compound, space group, case, functional, remark, E_form [eV atom⁻¹]
MnCrSe4, P2/m, "freestanding sheet, thickness 1 layer", HSE06 hybrid DFT, doubtful: it includes the strain energy of another functional's geometry, -0.56
ordered Sn0.25Ge0.75, C2, -, DFT-LDA, doubtful: it includes the strain energy of another functional's geometry, 0.03
Pb4GeSe5, I4, -, r2SCAN meta-GGA, -, -0.56
GaPd3Ca2, R-3m, -, DFT (PBEsol), -, -0.79
ordered Sr0.25Ca0.75Ag, P4/mmm, -, DFT (PBEsol), -, -0.26
Mo5V6Ti, Cmmm, -, PET-OMat-S (machine-learned potential), -, -0.09
Cu2CaSrAs2, P-3m1, -, SevenNet-0 (machine-learned potential), -, -0.81
Rb2LiCrBr6, P-3m1, -, HSE06 hybrid DFT, -, -1.61
Zn2CdMgTeSe3, Pm, -, DFT (PBEsol), -, -0.65
Ba3PbCa4Te8, I4/mmm, -, DFT (PBEsol), -, -1.47
Ag8Sn3, C2/m, -, r2SCAN meta-GGA, -, 0.05
Ca4BaTe2Se3, Cm, -, r²SCAN+SOC, doubtful: it includes the strain energy of another functional's geometry, -2.13
Ga3AlZnPd3Sr2, Cm, -, r²SCAN+SOC, doubtful: it includes the strain energy of another functional's geometry, -0.65
Al3NiPt2Hf3, P-62m, -, BLYP, -, -0.94
Mn3CrTe8, R-3m, "freestanding sheet, thickness 1 layer", HSE06 hybrid DFT, doubtful: it includes the strain energy of another functional's geometry, -0.33
CoAuS2, R-3m, -, r2SCAN meta-GGA, doubtful: it includes the strain energy of another functional's geometry, -0.45